Computed values

With r²SCAN, we obtain for intermetallic Zr6RuIn (space group R-3, no. 148) an interband ε_2 at 3 eV of 16 and an interband ε_2 at 5 eV of 9.2.
With r²SCAN, we obtain for epsilon-SnCu3 (space group Pmmn, no. 59) an interband ε_2 at 0.5 eV of 46, an interband ε_2 at 0.75 eV of 29, an interband ε_2 at 1 eV of 10, an interband ε_2 at 1.25 eV of 6.2, an interband ε_2 at 1.5 eV of 6.4 and an interband ε_2 at 2 eV of 17.